Calculated properties

Crystal  Symmetry  Case  Method  Energy of formation [eV per atom]
Ba₂Sn₀.₈₈₉Zr₀.₁₁₁O₄  I4/mmm  configurationally random alloy  r²SCAN  -2.70
In₂Si₀.₅Ge₁.₅O₇  C2/m  configurationally random alloy  r²SCAN  -2.00